Calculated properties

RPBE predicts that C<sub>2</sub>H<sub>4</sub> on the clean Ti-terminated TiN(111) surface (undissociated, 1.08 molecules/nm²) (remark: the slab's magnetism is unchecked; at best metastable, as a reacted form is lower in r2SCAN+rVV10) has a shortest C-Ti bond length between adsorbate and surface of 2.18 Å.